Simulation summary

binary-encounter-Bethe (BEB) theory on Hartree-Fock orbitals with an ωB97M-V threshold predicts that gaseous InCl2(OH) (name: dichloro(hydroxo)indium) (remark: not checked against measurements) has a total electron-impact ionization cross section at 100 eV of 11.0 Å², a total electron-impact ionization cross section at 200 eV of 9.07 Å², a total electron-impact ionization cross section at 500 eV of 5.54 Å² and a total electron-impact ionization cross section at 1000 eV of 3.42 Å². DFT-HSE06 predicts that B_i in baddeleyite-type hafnium(IV) oxide (total magnetic moment 1 μB for q = 0 and 0 μB for q = -1) (remark: one charge is never the lowest (negative U); one vibration describes it poorly; such barriers missed their lab check, and real ones can be far lower) has a classical capture barrier from the configuration-coordinate curves (electron capture at charge 0) of 0.03 eV and a Marcus capture barrier (electron capture at charge 0) of 0.03 eV. rev-vdW-DF2//r²SCAN+rVV10 predicts that the reaction OH* + BuSH → SBu* + H2O (BuSH = butanethiol) on α-cristobalite SiO2(101) with 4.9 single silanols per nm² (1.63 nm² cell) (remark: not checked against measurements) has a reaction energy (from the separated reactants to the separated products) of 0.27 eV. PBEsol ΔSCF on r²SCAN+rVV10 geometries gives a Ti atom (bonded to 4 N) of gaseous tetrakis(ethylmethylamido)titanium (Ti(NEtMe)4) (molecule in isolation) (remark: its calibration, in a metal, may not carry over; less sure for a transition metal in a compound) a core-level Ti 2p3/2 binding energy (from the vacuum level, calibrated to one measured line) of 460.21 eV. HSE06 on r²SCAN geometries predicts that an H atom (neighbours Zn at 1.57 Å (which has 3 O), Zn at 1.74 Å (3 O); nearest O at 2.23 and 2.72 Å) at an O vacancy holding one H (charge -1; as H on metal; the missing O was bonded to 1 In, 1 Ga and 2 Zn; nearest metals Ga at 1.5 Å, In at 1.9 Å, Zn at 2.2 Å, In at 3.0 Å and In at 3.6 Å) in a-InGaZnO (In:Ga:Zn = 2:1:2) (remark: such values missed their lab check, which had only other elements; a learned potential made the glass; metals trap two of the electrons, and in HSE06 such forms are almost never as stable as charge +1) has a quadrupole coupling C_Q of ²H of 0.067 MHz and a field-gradient asymmetry η of 0.60. B2GP-PLYP-D3(BJ)//ωB97X-D3(BJ) predicts that the dipolar dissociation (DD) channel e⁻ + Bi(OH)3 → [OH]⁻ + [Bi(OH)2]⁺ + e⁻ (gas phase) (remark: not checked against measurements) has a thermochemical threshold energy at 0 K of 9.08 eV. harmonic transition-state theory on rev-vdW-DF2 gives the reaction OH* → H* + O* on Rh(111) precovered with 7.9 O per nm² (1.01 nm² cell) (remark: this method missed its lab check on clean surfaces' barriers; the layer rearranges into a higher form than its reference, and a lower one may exist; the search may have missed a lower arrangement of the layer) a log10 of the forward rate constant in s⁻¹ (200 °C) of -0.4, a log10 of the forward rate constant in s⁻¹ (300 °C) of 1.9, a log10 of the forward rate constant in s⁻¹ (400 °C) of 3.6 and a log10 of the backward rate constant in s⁻¹ (300 °C, per site at unit coverages) of 4.5. ωB97M-V/SMD//B3LYP-D4 predicts that the aqueous cleavage of the Si-N bond of SiCl(OH)2-NHSiH3 (a cluster model of nitride with leftover Cl) by HF with H3O⁺ (associative route in 1 M pre-associated etchant with 3 extra explicit solvent waters) (remark: this method missed its lab check; ωB97M-V's Si-N barriers are far below those from measured etch rates) has a Gibbs energy barrier at 25 °C (largest rise from the reactants or any minimum reached first) of 44.4 kJ/mol and a log10 of the Eyring rate per bond in s⁻¹ (25 °C, 1 mol/L of preassociated etchant) of 5.0. r²SCAN on r²SCAN+rVV10 geometries gives intact adsorbed AlHMe2 on Si(100)-(2×1), with one OH and one H on each dimer, and every OH on the same side of the row (coverage 0.85 per nm²) a shift of the vacuum level by the adsorbate (relative to the adsorbate-free surface) of 0.56 eV. DFT-PBEsol predicts that random substitution of silicon by titanium in orthorhombic titanium disilicide (TiSi2) (space group No. 63) (defect-to-lattice-site ratio 3.0:100, corresponding to 5% of the silicon positions) has a shortest distance from Ti to the nearest Ti of 2.61 Å, a shortest distance from Ti to the nearest Si of 2.46 Å and a shortest distance from Si to the nearest Si of 2.34 Å. LAK on r²SCAN geometries predicts that a Zn atom (neighbours O at 1.89, 1.99 and 2.01 Å; nearest metal Ga at 2.91 Å; 1.77 Å from the defect) at an O vacancy (charge +1; the missing O was bonded to 2 Ga and 1 Zn; nearest metals Zn at 1.8 Å, Ga at 1.9 Å, Ga at 2.3 Å, Ga at 2.9 Å and Ga at 3.6 Å) in a-InGaZnO (In:Ga:Zn = 1:2:1) (remark: a learned potential made the glass; this form is never the stable one in HSE06) has a net s spin on the atom (in its PAW sphere) of 0.025 electrons, a net p spin on the atom (in its PAW sphere) of 0.039 electrons and a net d spin on the atom (in its PAW sphere) of 0.015 electrons. transition-state theory on optB88-vdW//r²SCAN+rVV10 predicts that 1-hexene adsorbed on bare Cu(111) (0.88 nm² cell, gas at 10 Pa) (remark: not checked against measurements) has a log10 of the equilibrium fractional coverage by the intact molecule, ignoring reactions (250 °C) of -6.4. ωB97X-D3(BJ) gives gaseous BCl3(NMe3) (name: trichloro(trimethylamine)boron) a zero-point energy of 3.651 eV. rev-vdW-DF2//r²SCAN+rVV10 predicts that the reaction [C4H9S]* + MoO2Cl2 → Cl* + [C4H9S]MoO2Cl at a full inhibitor layer of butanethiol (bound by BuSH → C4H9S* + ½ H2; 5.4 per nm²), less one molecule per cell, on bare Pt(111) (1.67 nm² cell) (remark: not checked against measurements; the separated products may be too high) has a reaction energy (from the separated reactants to the separated products) of 1.33 eV. RPBE gives Co ad-cluster of 5 atoms on Co(0001) (most stable cluster geometry obtained, surface reaction not included) (remark: the same calculation in r2SCAN+rVV10 missed its lab check) a binding energy per atom against isolated adatoms (positive if bound) of 0.37 eV, an energy to detach one atom as an isolated adatom of 0.67 eV, an energy per atom relative to the bulk metal of 0.62 eV, a binding energy per atom against free atoms (positive if bound) of 3.73 eV and an energy to split into adsorbed clusters of 3 and 2 atoms of 1.01 eV. DFT-r2SCAN gives an O atom (bonded to 2 In and 2 Zn; 3.60 Å from the defect) at interstitial H (charge -1; as H on metal; nearest metals Ga at 1.6 Å, In at 2.2 Å, Zn at 3.2 Å, Zn at 3.3 Å and Zn at 3.3 Å) in a-InGaZnO (In:Ga:Zn = 3:1:2) (remark: not checked against measurements; a learned potential made the glass; usually not the lowest form at this charge; without the cell's charged background, about 0.2 eV higher per unit of positive charge; with the core hole its sign may differ) an initial-state O 1s binding-energy shift (relative to its element's mean in the defect-free film) of -0.04 eV and an initial-state O 1s binding-energy shift (relative to the same atom without the defect) of -0.01 eV. HSE06 on r²SCAN geometries predicts that an In atom (bonded to 5 O; 3.63 Å from the defect) at an O vacancy (charge 0; the missing O was bonded to 4 In; nearest metals In at 1.7 Å, In at 1.9 Å, In at 2.4 Å, In at 2.7 Å and In at 3.5 Å) in a-InGaZnO (In:Ga:Zn = 4:1:1) (remark: such values missed their lab check, which had only other elements; a learned potential made the glass) has a quadrupole coupling C_Q of ¹¹⁵In of 344 MHz. DFT-r2SCAN gives O_i in amorphous Ga2O3 (total charge -1, r(O–Ga) = 1.90 Å, 2.07 Å, 2.09 Å) (remark: a learned potential made the glass) a Bader charge of that O of -1.06 e. HISS predicts that O-vacancy defect in amorphous InGaZnO4 (Δμ = 0 relative to ½O2, EF = CBM, sample 1 with 168 atoms) (remark: a learned potential made the glass; not checked against measurements; the highest saddle's energy is only estimated) has a lowest formation energy plus long-range migration barrier (charge +2) of 4.72 eV. DFT-PBEsol gives cubic perovskite CsAuCl3 (at the r2SCAN equilibrium geometry) (remark: without dispersion, so weakly bound layers or chains may lie too far apart) a ballistic conductance per area (across the (001) plane) of 0.208 ×10¹⁵ S/m², a ballistic conductance per area (across the (110) plane) of 0.249 ×10¹⁵ S/m² and a ballistic conductance per area (across the (111) plane) of 0.262 ×10¹⁵ S/m². DFT-HSE06 gives H_i in zinc-blende ZnS (space group No. 216) (global-minimum configuration found for each charge state) (remark: not checked against measurements) a lowest principal value of the elastic dipole (positive if it expands the crystal) (charge -1, Fermi level at the valence band top) of 0.5 eV, a middle principal value of the elastic dipole (positive if it expands the crystal) (charge -1, Fermi level at the valence band top) of 2.0 eV and a highest principal value of the elastic dipole (positive if it expands the crystal) (charge -1, Fermi level at the valence band top) of 2.9 eV. LDA on r²SCAN geometries predicts that the (111) CTB in cubic gallium monophosphide (GaP) (space group No. 216) (rotational twin, free-electron concentration 10×10²⁰ cm⁻³) (remark: not checked against measurements) has a fault energy of 12.1 mJ/m². rev-vdW-DF2//r²SCAN+rVV10 gives the reaction O-SiMe3* + H2O → O-H* + SiMe3(OH) (inhibitor's displacement; following O-H* + SiMe3(NMe2) → O-SiMe3* + HNMe2; the grafted Si is bonded to one O of the surface) on hydroxylated α-Al2O3(0001), with 15.3 bridging OH per nm² (1.37 nm² cell) (remark: not checked against measurements; other bonds change too; the saddle covers only part of the step) an activation barrier (from the adsorbed state) of 1.94 eV, a transition-state energy (relative to the separated reactants) of 1.33 eV and a reverse barrier (from the adsorbed products) of 2.06 eV. DFT-r2SCAN predicts that layered hexagonal (held flat) GaN with Zn on 16.7% of the cation sites and Hf on 16.7% of the cation sites (stress-free, one quasi-random Ga32Zn8Hf8N48 cell) (remark: not checked against measurements) has a lattice constant a of 3.393 Å and a lattice constant c of 4.714 Å.